compound & space group & system & functional & remark & result \\
\hline
SiO2 on Si(111) & - & O atom (bonded to 2 Si at 1.62 to 1.66 Å with an angle of 135°; 3.5 Å from the defect's centre; 0.5 Å into the amorphous SiO2 from the interface) at a Si dangling bond (backed by three Si, a centre of the Pb family) (charge -1; 0.7 Å into the Si from the interface) in a stack & PBEsol ΔSCF on HSE06 geometries & atoms' shifts narrowly missed their lab check; one small model of the interface & core-level O 1s binding-energy shift (relative to the mean line inside the amorphous SiO2 without the defect) -1.49 eV; initial-state part of the O 1s shift (relative to the mean line inside the amorphous SiO2 without the defect) -0.30 eV; final-state (screening) part of the O 1s shift (relative to the mean line inside the amorphous SiO2 without the defect) -1.19 eV \\
amorphous InGaZnO_x (In/Ga/Zn molar ratio 5/1/6) & - & O atom (neighbours In at 2.08 Å (which has 5 O), In at 2.21 Å (5 O), Zn at 2.22 Å (6 O), In at 2.40 Å (5 O)), quenched sample no. 7, free of defects & HSE06 ΔSCF on r2SCAN geometries & not checked against measurements; a learned potential made the glass & core-level O 1s binding-energy shift (relative to its element's mean in the defect-free film) -0.16 eV \\
amorphous Al2O3 on an amorphous In3GaZn2O8 substrate & - & O atom (bonded to 3 Al at 1.74 to 1.84 Å; 2.9 Å from the defect's centre; 1.6 Å into the amorphous Al2O3 from the interface) at an O vacancy with added 2 F (charge 0; 0.7 Å into the amorphous In3GaZn2O8 from the interface) in a stack & HSE06 ΔSCF & atoms' shifts narrowly missed their lab check; one small model of the interface & core-level O 1s binding-energy shift (relative to the same atom without the defect) -0.59 eV \\
beta-Ga2O3 & C2/m & lithium-hydrogen pair (Li_Ga–H_i), charge -1, on the Ga site with 4 O at 1.84 to 1.87 Å, atom: O with 1 H at 0.97 Å, 2 Ga at 1.99 Å and 1 Li at 2.05 Å, 1.0 Å from the defect & r2SCAN ΔSCF & such values missed their lab check & core-level O 1s binding-energy shift (relative to the same site in the perfect crystal) 1.22 eV; core-level O 1s binding-energy shift (relative to the mean over O's sites in the perfect crystal) 1.00 eV; initial-state part of the O 1s shift (relative to the same site in the perfect crystal) 0.55 eV; final-state (screening) part of the O 1s shift (relative to the same site in the perfect crystal) 0.67 eV \\
OH-terminated m-HfO2(001) (7.6 bridging OH nm⁻²) & - & O atom (in C5HF6O2; bonded to C; accepting 2 H bonds from O) of reacted hexafluoroacetylacetone (enol) (split into C5HF6O2 (on Hf) and H (on O)), 0.95 nm⁻² coverage & r2SCAN ΔSCF on r2SCAN+rVV10 geometries & not checked against measurements; other products may be lower & core-level O 1s binding-energy shift (relative to O bonded to C in gaseous Hhfac) -2.00 eV; initial-state part of the O 1s shift (relative to O bonded to C in gaseous Hhfac) -0.76 eV; final-state (screening) part of the O 1s shift (relative to O bonded to C in gaseous Hhfac) -1.24 eV \\
amorphous Ga-Zn mixed oxide with a molar Ga-to-Zn ratio of 1:1 & - & O atom (neighbours Ga at 1.82 Å (which has 4 O), Zn at 1.93 Å (4 O), Zn at 1.97 Å (3 O); 3.02 Å from the defect) at interstitial H (charge -1; as H on metal; nearest metals Zn at 1.6 Å, Zn at 1.8 Å, Ga at 2.8 Å, Zn at 2.9 Å and Zn at 2.9 Å) & HSE06 ΔSCF on r2SCAN geometries & not checked against measurements; a learned potential made the glass; usually not the lowest form at this charge; without the cell's charged background, about 0.2 eV higher per unit of positive charge & core-level O 1s binding-energy shift (relative to its element's mean in the defect-free film) -0.64 eV \\
amorphous In-Zn mixed oxide with a molar In-to-Zn ratio of 2:1 & - & O atom (neighbours Zn at 1.94 Å (which has 4 O), In at 2.09 Å (6 O), In at 2.27 Å (6 O), In at 2.30 Å (6 O)), quenched sample no. 3, free of defects & LAK ΔSCF on r2SCAN geometries & not checked against measurements; a learned potential made the glass & core-level O 1s binding-energy shift (relative to its element's mean in the defect-free film) -0.10 eV \\
amorphous In-Zn mixed oxide with a molar In-to-Zn ratio of 1:1 & - & O atom (of a hydroxyl; neighbours In at 2.11 Å (which has 5 O), In at 2.28 Å (5 O), In at 2.36 Å (5 O); H at 1.009 Å; 1.01 Å from the defect) at an O vacancy holding two H (charge +2; as one H on metal and a hydroxyl; the missing O was bonded to 3 In; nearest metals In at 1.9 Å, In at 2.3 Å, In at 2.7 Å, Zn at 3.3 Å and Zn at 3.4 Å) & LAK ΔSCF on r2SCAN geometries & a learned potential made the glass; includes a lasting rearrangement of the glass; without the cell's charged background, about 0.2 eV higher per unit of positive charge & core-level O 1s binding-energy shift (relative to its element's mean in the defect-free film) 1.74 eV \\
amorphous In-Ga oxide (In:Ga = 1:2) & - & O atom (neighbours Ga at 1.95 Å (which has 5 O), Ga at 1.99 Å (6 O), In at 2.13 Å (6 O), Ga at 2.34 Å (5 O); 2.4 Å from the defect) at interstitial H (charge -1; as H on metal; nearest metals Ga at 1.7 Å, Ga at 1.9 Å, In at 3.3 Å, Ga at 3.4 Å and Ga at 3.4 Å) & r2SCAN ΔSCF & not checked against measurements; a learned potential made the glass; usually not the lowest form at this charge; without the cell's charged background, about 0.2 eV higher per unit of positive charge & core-level O 1s binding-energy shift (relative to its element's mean in the defect-free film) -0.89 eV \\
hydroxylated α-cristobalite SiO2(101) (single silanols, 4.9 OH/nm²) & - & O atom (in C3NiO3; bonded to C; one of 3 alike) of the adsorbed product of the step Ni(CO)4 → Ni(CO)3* + CO, 0.61 nm⁻² coverage & r2SCAN ΔSCF on r2SCAN+rVV10 geometries & not checked against measurements; the product may have lower forms & core-level O 1s binding-energy shift (relative to O bonded to C in gaseous Ni(CO)4) -1.08 eV; initial-state part of the O 1s shift (relative to O bonded to C in gaseous Ni(CO)4) -0.34 eV; final-state (screening) part of the O 1s shift (relative to O bonded to C in gaseous Ni(CO)4) -0.74 eV \\
bare Pt(111) & - & O atom (bonded to C, and to Pt of the surface; accepting an H bond from O) of intact adsorbed acetylacetone (enol), coverage 0.94 per nm² & r2SCAN ΔSCF on r2SCAN+rVV10 geometries & not checked against measurements & core-level O 1s binding-energy shift (relative to O bonded to C in gaseous Hacac, after adding the adsorbate-free surface's work function) -1.20 eV; initial-state part of the O 1s shift (relative to O bonded to C in gaseous Hacac, after adding the adsorbate-free surface's work function) 2.00 eV; final-state (screening) part of the O 1s shift (relative to O bonded to C in gaseous Hacac, after adding the adsorbate-free surface's work function) -3.20 eV \\
amorphous Ga-Zn oxide (Ga:Zn = 1:5) & - & O atom (neighbours Zn at 1.94 Å (which has 4 O), Zn at 2.02 Å (4 O), Zn at 2.07 Å (4 O), Zn at 2.10 Å (4 O), Zn at 2.28 Å (5 O); 2.67 Å from the defect) at interstitial H (charge -1; as H on metal; nearest metals Zn at 1.7 Å, Zn at 1.8 Å, Zn at 2.8 Å, Zn at 3.3 Å and Zn at 3.4 Å) & r2SCAN ΔSCF & not checked against measurements; a learned potential made the glass; usually not the lowest form at this charge; without the cell's charged background, about 0.2 eV higher per unit of positive charge & core-level O 1s binding-energy shift (relative to its element's mean in the defect-free film) -0.71 eV \\